First-principles data

| compound | symmetry | system | functional | remark | result |
|---|---|---|---|---|---|
| hexagonal ruthenium (Ru) | P6₃/mmc, No. 194 | migration of the N interstitial, ∥ [001], fastest axis | PBEsol + harmonic transition-state theory on rescaled r2SCAN geometries and vibrations | the same calculation in r2SCAN missed its lab check on diffusivities | log10 of the diffusivity in m²/s (100 °C) -21.3; log10 of the diffusivity in m²/s (400 °C) -14.7; log10 of the diffusivity in m²/s (800 °C) -11.7; activation energy of diffusion (Arrhenius slope at 400 °C) 1.09 eV; log10 of the diffusion prefactor D0 in m²/s (400 °C) -6.5 |
| a-InGaZnO (In:Ga:Zn = 3:1:2) | - | In atom (bonded to 6 O at 2.07 to 2.36 Å), defect-free quenched configuration #4 | r2SCAN | such values missed their lab check, which had only other elements; a learned potential made the glass | quadrupole coupling C_Q of ¹¹⁵In -214 MHz; field-gradient asymmetry η 0.68 |
| sinoite (disilicon dinitride oxide) | - | C-on-N substitution (C_{N}) | HSE06 | the host's gap may be too narrow; not checked against measurements | transition level above valence band (0/-1) 2.68 eV; transition level below conduction band (0/-1) 3.92 eV |
| aqueous [Zr(HPO4)(OH)2(H2O)3] | - | pentagonal bipyramidal, singlet, ligand bound by 2 phosphoryl O, protonated at phosphoryl O; ligand, in any protonation state: phosphate | B3LYP-D4/C-PCM with no outer waters | - | highest harmonic wavenumber 3826 cm-1 |
| C15 LuNi₂ | - | crystal structure from r2SCAN | HSE06 + Boltzmann transport with a constant mean free path | the same calculation in r2SCAN missed its lab check | ordinary weak-field Hall coefficient at 295 K (negative if electron-like) 0.960 ×10⁻¹⁰ m³/C |
| hexagonal BaAg₂ | P6/mmm, No. 191 | crystal structure from r2SCAN | r2SCAN | - | ballistic conductance per area (across the (0001) plane) 0.227 ×10¹⁵ S/m²; ballistic conductance per area (across the (10-10) plane) 0.348 ×10¹⁵ S/m²; ballistic conductance per area (across the (11-20) plane) 0.350 ×10¹⁵ S/m²; ballistic conductance per area (across the (10-11) plane) 0.325 ×10¹⁵ S/m² |
| zinc-blende ZnSe | - | interstitial N (Nᵢ) | DD-RSH-CAM | a lower state may be missing; this method missed its lab check on levels | zero phonon line (electron capture at charge +1) 2.11 eV; relaxation energy (electron capture at charge +1) 0.63 eV; mean phonon energy (electron capture at charge +1) 58 meV; classical barrier to nonradiative capture (electron capture at charge +1) 0.88 eV; emission peak if radiative (electron capture at charge +1) 1.48 eV; emission width at 300 K (electron capture at charge +1) 0.50 eV |
| gas-phase ion-pair dissociation e⁻ + SbOF → SbF⁺ + O⁻ + e⁻ | - | - | PBE0-D3(BJ)//ωB97X-D3(BJ) | not checked against measurements | thermochemical threshold energy at 0 K 11.80 eV |
| gas-phase reaction AuMe(CNMe) → AuMe + CNMe | - | CNMe: methyl isocyanide | r2SCAN-D4//PBE0-D3(BJ) | this method missed its lab check | bond dissociation enthalpy at 298 K 185.2 kJ/mol |
| single B_Al defect 5.4 Å beneath the Al-terminated Al₃Ti(110) surface | - | - | RPBE on rescaled rev-vdW-DF2 geometries | the same calculation in rev-vdW-DF2 missed its lab check on pure metals | substitution energy (B taken from gaseous BH3 minus 3/2 H2, Al returned to solid Al) 1.22 eV |
| F occupying the oxygen site in a-InGaZnO₄ | - | O site, original bond lengths Ga–O 1.86 Å, In–O 2.17 Å, Zn–O 2.18 and 2.19 Å, E_F at the CBM, referenced to ½F₂ and ½O₂ | r2SCAN | a learned potential made the glass; not checked against measurements; one site in one model | formation energy (charge +1) -1.11 eV |
| a vacancy of O at the 180° domain wall on (010) in polar orthorhombic (Pca21) Hf0.5Zr0.5O2 | - | with the tetragonal pattern kept and the polar layers in register, cations ordered in planes that alternate along c, charge +2, defect at (0.25, 0.75, 0.25) of the non-polar parent's cell, 3-fold O site, one defect per 53 Å² of wall, wall moving with oxygen staying in its cation tetrahedron | LDA on r2SCAN+rVV10 geometries | not checked against measurements; the wall slides freely from some places; uncorrected for its images' field, which can attract the wall | highest overall climb for the wall to pass the defect (easier direction) 0.698 eV; highest overall climb for the wall to pass the defect (harder direction) 0.701 eV |